First-principles data

| formula | space group | theory | remark | formation enthalpy [eV atom⁻¹] | measured |
|---|---|---|---|---|---|
| hafnium germanate | P21/c | SCAN | doubtful: it includes the strain energy of another functional's geometry | -2.80 | - |
| SiC | P63/mmc | LDA | doubtful: it includes the strain energy of another functional's geometry | 0.34 | SiC (β, cubic, F-43m): formation enthalpy = -65.3 kJ/mol (298 K) |
| ordered WS1.5Te0.25Se0.25 | P1 | r2SCAN+D3(BJ) | - | -0.81 | - |
| Pb1 Sn8 | I4/mmm | SevenNet-l3i5 (machine-learned potential) | - | 0.05 | - |